Within r2SCAN meta-GGA, an O atom (neighbours Ga at 1.85 Å (which has 4 O), Zn at 1.89 Å (3 O), In at 2.27 Å (4 O); 3.57 Å from the defect) at an O vacancy holding one H (charge 0; as H on metal; the missing O was bonded to 2 In and 1 Ga; nearest metals Ga at 1.7 Å, In at 2.7 Å, Zn at 3.3 Å, Ga at 3.3 Å and In at 3.4 Å) in InGaZnO$_4$ in a low-density amorphous state at 4.75 g/cm³ (remark: a learned potential made the glass) is found to have a s-projected atomic spin population (PAW sphere) of 0.008 electrons and a p-electron spin moment of the atom within its PAW sphere of 0.056 electrons.

An In atom (neighbours O at 2.11, 2.12 and 2.16 Å; nearest metal Ga at 3.35 Å; 1.6 Å from the defect) with the most spin in its sphere at an O vacancy (charge +1; the missing O was bonded to 1 In and 2 Ga; nearest metals In at 1.6 Å, Ga at 2.6 Å, Ga at 3.1 Å, Zn at 3.3 Å and Ga at 3.4 Å) in amorphous InGaZnO_x (In/Ga/Zn molar ratio 1/4/1) was studied in r2SCAN meta-GGA (remark: a learned potential made the glass; this form is never the stable one in HSE06), where its s-projected atomic spin population (PAW sphere) equals 0.213 electrons, its p-electron spin moment of the atom within its PAW sphere equals 0.091 electrons and its on-site d spin population (PAW sphere) equals -0.002 electrons.

Within r2SCAN meta-GGA, an O atom (neighbours Ga at 1.89 Å (which has 4 O), Ga at 1.90 Å (4 O), Zn at 2.26 Å (5 O), In at 2.37 Å (4 O); 2.73 Å from the defect) at an O vacancy (charge +1; the missing O was bonded to 1 In and 2 Ga; nearest metals In at 2.1 Å, Ga at 2.1 Å, Ga at 2.8 Å, Ga at 3.2 Å and Ga at 3.3 Å) in amorphous In-Ga-Zn oxide (In:Ga:Zn = 1:3:2) (remark: a learned potential made the glass; it may ionize in a larger cell; this form is never the stable one in HSE06) is found to have a s-projected atomic spin population (PAW sphere) of 0.016 electrons and a p-electron spin moment of the atom within its PAW sphere of 0.055 electrons.

Within r2SCAN meta-GGA, an In atom (neighbours O at 2.08, 2.11, 2.12, 2.13 and 2.20 Å; nearest metal Zn at 3.06 Å; 3.22 Å from the defect) at an O vacancy (charge +1; the missing O was bonded to 1 In and 2 Ga; nearest metals Ga at 1.9 Å, In at 2.6 Å, Ga at 2.8 Å, In at 3.2 Å and Ga at 3.5 Å) in amorphous InGaZnO_x (In/Ga/Zn molar ratio 2/3/1) (remark: a learned potential made the glass; it may ionize in a larger cell; this form is never the stable one in HSE06) is found to have a s-projected atomic spin population (PAW sphere) of 0.005 electrons, a p-electron spin moment of the atom within its PAW sphere of 0.000 electrons and an on-site d spin population (PAW sphere) of 0.000 electrons.

Within r2SCAN meta-GGA, a Ga atom (neighbours O at 1.81, 1.90, 1.92 and 2.03 Å; nearest metal Ga at 2.84 Å; 2.18 Å from the defect) at an O vacancy holding one H (charge 0; as H on metal; the missing O was bonded to 2 Ga; nearest metals Ga at 1.2 Å, Ga at 2.2 Å, Ga at 3.2 Å, Ga at 3.5 Å and Ga at 3.5 Å) in a-Ga$_2$O$_3$ (remark: a learned potential made the glass; this form is never the stable one in HSE06) is found to have a s-projected atomic spin population (PAW sphere) of 0.011 electrons, a p-electron spin moment of the atom within its PAW sphere of 0.016 electrons and an on-site d spin population (PAW sphere) of 0.008 electrons.

Within LAK on r2SCAN geometries, a Ga atom (neighbours O at 1.85, 1.91 and 1.92 Å; nearest metal Zn at 2.86 Å; 1.63 Å from the defect) with the most spin in its sphere at an O vacancy (charge +1; the missing O was bonded to 3 Ga; nearest metals Ga at 1.6 Å, Ga at 2.7 Å, Ga at 2.8 Å, Ga at 3.1 Å and Ga at 3.4 Å) in amorphous Ga-Zn oxide (Ga:Zn = 5:1) (remark: a learned potential made the glass; this form is never the stable one in HSE06) is found to have a s-projected atomic spin population (PAW sphere) of 0.203 electrons, a p-electron spin moment of the atom within its PAW sphere of 0.131 electrons and an on-site d spin population (PAW sphere) of -0.004 electrons.

Within r2SCAN meta-GGA, a Zn atom (neighbours O at 1.90, 1.91 and 2.06 Å; nearest metal Zn at 2.86 Å; 1.9 Å from the defect) at an O vacancy (charge +1; the missing O was bonded to 1 In and 2 Zn; nearest metals Zn at 1.9 Å, In at 2.0 Å, Zn at 2.9 Å, Zn at 3.3 Å and Zn at 3.4 Å) in amorphous ternary oxide containing indium and zinc in a mole ratio of 1 to 2 (remark: a learned potential made the glass; it may ionize in a larger cell; this form is never the stable one in HSE06) is found to have a s-projected atomic spin population (PAW sphere) of 0.023 electrons, a p-electron spin moment of the atom within its PAW sphere of 0.028 electrons and an on-site d spin population (PAW sphere) of 0.013 electrons.

Within HSE06 on r2SCAN geometries, a Zn atom (neighbours O at 1.99, 2.03, 2.05, 2.12 and 2.21 Å; nearest metal Ga at 2.97 Å; 4.72 Å from the defect) at an O vacancy (charge +1; the missing O was bonded to 2 Ga and 1 Zn; nearest metals Ga at 1.7 Å, Ga at 2.9 Å, Zn at 3.0 Å, Ga at 3.0 Å and Ga at 3.7 Å) in amorphous ternary oxide containing gallium and zinc in a mole ratio of 1 to 1 (remark: a learned potential made the glass; this form is never the stable one in HSE06) is found to have a s-projected atomic spin population (PAW sphere) of 0.003 electrons, a p-electron spin moment of the atom within its PAW sphere of 0.001 electrons and an on-site d spin population (PAW sphere) of 0.001 electrons.

An In atom (neighbours O at 2.05, 2.09, 2.12, 2.18 and 2.19 Å; nearest metal Ga at 3.12 Å; 4.66 Å from the defect) at an O vacancy (charge +1; the missing O was bonded to 3 Ga; nearest metals Ga at 1.8 Å, Ga at 2.5 Å, Ga at 2.7 Å, In at 3.0 Å and Ga at 3.3 Å) in amorphous ternary oxide containing indium and gallium in a mole ratio of 1 to 1 was studied in r2SCAN meta-GGA (remark: a learned potential made the glass; it may ionize in a larger cell; this form is never the stable one in HSE06), where its s-projected atomic spin population (PAW sphere) equals 0.006 electrons, its p-electron spin moment of the atom within its PAW sphere equals 0.002 electrons and its on-site d spin population (PAW sphere) equals 0.001 electrons.

An In atom (neighbours O at 2.14, 2.15, 2.15, 2.15, 2.19 and 2.23 Å; nearest metal Zn at 2.88 Å; 4.49 Å from the defect) at interstitial H (charge 0; as H on metal; nearest metals Zn at 1.7 Å, In at 2.1 Å, Zn at 3.0 Å, Zn at 3.3 Å and In at 3.4 Å) in amorphous ternary oxide containing indium and zinc in a mole ratio of 2 to 1 was studied in r2SCAN meta-GGA (remark: a learned potential made the glass; the structure isn't a minimum in HSE06; this form is never the stable one in HSE06), where its s-projected atomic spin population (PAW sphere) equals -0.001 electrons, its p-electron spin moment of the atom within its PAW sphere equals 0.000 electrons and its on-site d spin population (PAW sphere) equals 0.001 electrons.

Within LAK on r2SCAN geometries, a Zn atom (neighbours O at 1.87, 1.96, 2.01 and 2.08 Å; nearest metal Zn at 2.93 Å; 3.71 Å from the defect) at interstitial H (charge 0; as H on metal; nearest metals Zn at 1.7 Å, Zn at 1.7 Å, Zn at 2.8 Å, Zn at 3.0 Å and Zn at 3.1 Å) in amorphous In-Ga-Zn oxide (In:Ga:Zn = 1:3:6) (remark: a learned potential made the glass; the structure isn't a minimum in HSE06; this form is never the stable one in HSE06) is found to have a s-projected atomic spin population (PAW sphere) of -0.002 electrons, a p-electron spin moment of the atom within its PAW sphere of -0.003 electrons and an on-site d spin population (PAW sphere) of 0.005 electrons.

Within HSE06 on r2SCAN geometries, an O atom (neighbours Zn at 2.00 Å (which has 4 O), Zn at 2.05 Å (4 O), In at 2.14 Å (5 O), In at 2.29 Å (4 O); 2.5 Å from the defect) at an O vacancy (charge +1; the missing O was bonded to 3 In and 1 Ga; nearest metals In at 2.0 Å, In at 2.2 Å, In at 2.3 Å, Ga at 2.9 Å and Zn at 3.2 Å) in amorphous InGaZnO_x (In/Ga/Zn molar ratio 3/1/2) (remark: a learned potential made the glass; this form is never the stable one in HSE06) is found to have a s-projected atomic spin population (PAW sphere) of 0.010 electrons and a p-electron spin moment of the atom within its PAW sphere of 0.088 electrons.

Within LAK on r2SCAN geometries, an O atom (neighbours Ga at 1.82 Å (which has 3 O), Zn at 1.96 Å (4 O), In at 2.02 Å (4 O); 2.8 Å from the defect) at an O vacancy holding one H (charge 0; as H on metal; the missing O was bonded to 2 Ga and 1 Zn; nearest metals Ga at 1.9 Å, Zn at 2.5 Å, Ga at 2.7 Å, Zn at 3.1 Å and Zn at 3.2 Å) in amorphous InGaZnO_x (In/Ga/Zn molar ratio 1/1/2) (remark: a learned potential made the glass; this form is never the stable one in HSE06) is found to have a s-projected atomic spin population (PAW sphere) of 0.005 electrons and a p-electron spin moment of the atom within its PAW sphere of 0.053 electrons.

A Ga atom (neighbours O at 1.82, 1.89, 1.89, 2.04 and 2.09 Å; nearest metal Zn at 2.84 Å; 2.35 Å from the defect) at interstitial H (charge 0; as H on metal; nearest metals Zn at 1.8 Å, Zn at 2.1 Å, Ga at 2.4 Å, Zn at 2.4 Å and Zn at 2.9 Å) in amorphous InGaZnO_x (In/Ga/Zn molar ratio 1/1/4) was studied in HSE06 on r2SCAN geometries (remark: a learned potential made the glass; this form is never the stable one in HSE06), where its s-projected atomic spin population (PAW sphere) equals -0.003 electrons, its p-electron spin moment of the atom within its PAW sphere equals -0.004 electrons and its on-site d spin population (PAW sphere) equals 0.001 electrons.

An In atom (neighbours O at 2.04, 2.10, 2.10 and 2.32 Å; nearest metal In at 3.16 Å; 1.62 Å from the defect) at an O vacancy holding one H (charge 0; as H on metal; the missing O was bonded to 3 In; nearest metals In at 1.6 Å, In at 2.1 Å, In at 2.4 Å, In at 3.1 Å and In at 3.8 Å) in amorphous In2O3 was studied in HSE06 on r2SCAN geometries (remark: a learned potential made the glass; this form is never the stable one in HSE06), where its s-projected atomic spin population (PAW sphere) equals 0.049 electrons, its p-electron spin moment of the atom within its PAW sphere equals 0.041 electrons and its on-site d spin population (PAW sphere) equals 0.011 electrons.

An O atom (neighbours In at 2.09 Å (which has 6 O), In at 2.14 Å (4 O), In at 2.19 Å (6 O), In at 2.38 Å (6 O); 3.1 Å from the defect) at an O vacancy (charge +1; the missing O was bonded to 4 In; nearest metals In at 1.7 Å, In at 2.2 Å, In at 2.3 Å, In at 2.4 Å and Zn at 3.7 Å) in amorphous InGaZnO_x (In/Ga/Zn molar ratio 5/1/6) was studied in r2SCAN meta-GGA (remark: a learned potential made the glass; it may ionize in a larger cell; this form is never the stable one in HSE06), where its s-projected atomic spin population (PAW sphere) equals 0.005 electrons and its p-electron spin moment of the atom within its PAW sphere equals 0.031 electrons.

A Zn atom (neighbours O at 1.93, 2.01, 2.14 and 2.18 Å; nearest metal Zn at 2.96 Å; 2.03 Å from the defect) at an O vacancy (charge +1; the missing O was bonded to 4 Zn; nearest metals Zn at 2.0 Å, Zn at 2.0 Å, Zn at 2.1 Å, Zn at 2.2 Å and Zn at 2.8 Å) in amorphous Ga-Zn oxide (Ga:Zn = 1:5) was studied in HSE06 on r2SCAN geometries (remark: a learned potential made the glass; it may ionize in a larger cell; this form is never the stable one in HSE06), where its s-projected atomic spin population (PAW sphere) equals 0.005 electrons, its p-electron spin moment of the atom within its PAW sphere equals 0.004 electrons and its on-site d spin population (PAW sphere) equals 0.007 electrons.

A Ga atom (neighbours O at 1.82, 1.84 and 1.85 Å; nearest metal Ga at 2.75 Å; 1.92 Å from the defect) with the most spin in its sphere at an O vacancy holding one H (charge 0; as H on metal; the missing O was bonded to 3 Ga; nearest metals Ga at 1.6 Å, Ga at 1.9 Å, Ga at 2.1 Å, Ga at 3.6 Å and Ga at 3.6 Å) in amorphous Ga-Zn oxide (Ga:Zn = 2:1) was studied in r2SCAN meta-GGA (remark: a learned potential made the glass; this form is never the stable one in HSE06), where its s-projected atomic spin population (PAW sphere) equals 0.069 electrons, its p-electron spin moment of the atom within its PAW sphere equals 0.088 electrons and its on-site d spin population (PAW sphere) equals 0.013 electrons.

Within r2SCAN meta-GGA, a Ga atom (neighbours O at 1.80, 1.83, 1.88 and 1.89 Å; nearest metal Ga at 3.05 Å; 4.66 Å from the defect) at an O vacancy (charge +1; the missing O was bonded to 3 Ga; nearest metals Ga at 1.8 Å, Ga at 1.8 Å, Ga at 2.1 Å, Ga at 3.6 Å and Ga at 3.7 Å) in amorphous ternary oxide containing indium and gallium in a mole ratio of 1 to 5 (remark: a learned potential made the glass; this form is never the stable one in HSE06) is found to have a s-projected atomic spin population (PAW sphere) of 0.005 electrons, a p-electron spin moment of the atom within its PAW sphere of 0.003 electrons and an on-site d spin population (PAW sphere) of 0.001 electrons.

Within HSE06 on r2SCAN geometries, an In atom (neighbours O at 2.01, 2.06, 2.20, 2.22 and 2.36 Å; nearest metal In at 3.08 Å; 2.27 Å from the defect) at an O vacancy (charge +1; the missing O was bonded to 1 In, 1 Ga and 2 Zn; nearest metals Ga at 1.8 Å, In at 2.3 Å, Zn at 2.3 Å, Zn at 2.5 Å and Zn at 3.4 Å) in amorphous InGaZnO_x (In/Ga/Zn molar ratio 4/1/1) (remark: a learned potential made the glass; it may ionize in a larger cell; this form is never the stable one in HSE06) is found to have a s-projected atomic spin population (PAW sphere) of 0.009 electrons, a p-electron spin moment of the atom within its PAW sphere of 0.015 electrons and an on-site d spin population (PAW sphere) of 0.008 electrons.

An H atom (neighbours Zn at 1.69 Å (which has 4 O), In at 2.20 Å (5 O); nearest O at 2.42 and 2.42 Å) with the most spin in its sphere at interstitial H (charge 0; as H on metal; nearest metals Zn at 1.7 Å, In at 2.2 Å, Zn at 2.6 Å, Ga at 3.0 Å and Ga at 3.2 Å) in amorphous InGaZnO_x (In/Ga/Zn molar ratio 5/1/3) was studied in r2SCAN meta-GGA (remark: a learned potential made the glass; the structure isn't a minimum in HSE06; this form is never the stable one in HSE06), where its s-projected atomic spin population (PAW sphere) equals 0.222 electrons.

An In atom (neighbours O at 2.07, 2.12, 2.17, 2.27 and 2.30 Å; nearest metal Ga at 3.10 Å; 4.79 Å from the defect) at an O vacancy (charge +1; the missing O was bonded to 2 In and 1 Ga; nearest metals Ga at 1.8 Å, In at 2.5 Å, In at 2.6 Å, Ga at 2.9 Å and In at 3.6 Å) in amorphous In-Ga oxide (In:Ga = 3:1) was studied in HSE06 on r2SCAN geometries (remark: a learned potential made the glass; it may ionize in a larger cell; this form is never the stable one in HSE06), where its s-projected atomic spin population (PAW sphere) equals 0.002 electrons, its p-electron spin moment of the atom within its PAW sphere equals 0.001 electrons and its on-site d spin population (PAW sphere) equals 0.001 electrons.

An O atom (neighbours Zn at 1.95 Å (which has 4 O), Zn at 1.97 Å (4 O), In at 2.10 Å (6 O), In at 2.38 Å (6 O); 2.36 Å from the defect) at interstitial H (charge 0; as H on metal; nearest metals Zn at 1.7 Å, Zn at 1.8 Å, In at 3.0 Å, In at 3.1 Å and Zn at 3.2 Å) in amorphous ternary oxide containing indium and zinc in a mole ratio of 1 to 1 was studied in HSE06 on r2SCAN geometries (remark: a learned potential made the glass; the structure isn't a minimum in HSE06; this form is never the stable one in HSE06), where its s-projected atomic spin population (PAW sphere) equals 0.005 electrons and its p-electron spin moment of the atom within its PAW sphere equals 0.126 electrons.

A Zn atom (neighbours O at 1.93, 1.96, 1.97 and 2.02 Å; nearest metal Zn at 2.97 Å; 2.41 Å from the defect) at interstitial H (charge 0; as H on metal; nearest metals Zn at 1.7 Å, Zn at 1.7 Å, Zn at 2.4 Å, Zn at 2.5 Å and Zn at 2.9 Å) in amorphous ternary oxide containing indium and zinc in a mole ratio of 1 to 5 was studied in r2SCAN meta-GGA (remark: a learned potential made the glass; the structure isn't a minimum in HSE06; this form is never the stable one in HSE06), where its s-projected atomic spin population (PAW sphere) equals -0.002 electrons, its p-electron spin moment of the atom within its PAW sphere equals -0.002 electrons and its on-site d spin population (PAW sphere) equals 0.007 electrons.